epsilon-TaN (10-10) surface [P-62m, #189], 15.0 Å thick layer by PBE => theoretical band gap 0.0 eV [expt.: bulk TaN (ε, hexagonal, P-62m): band gap 0 eV (a metal, no gap)]
Hf₂Ti₂C₃N (11-20) surface [R-3m, #166], 4.7 Å thick layer by PBEsol => theoretical band gap 0.0 eV
BiSbTe₃ [R3m, #160], free-standing 2D crystal, 3-layer stack by PBE+D3(BJ) => theoretical band gap 0.3 eV
In3GaAlP4As [Cm] by LDA => theoretical band gap 0.7 eV